DFT results

Q: What does r²SCAN give for Sc$_4$In$_2$O$_9$ in No. 8 (remark: doubtful: it includes the strain energy of another functional's geometry)?
A: The excess enthalpy over a mechanical mixture of C2/m In$_2$O$_3$ and C2/m Sc$_2$O$_3$ is 21.74 meV per atom.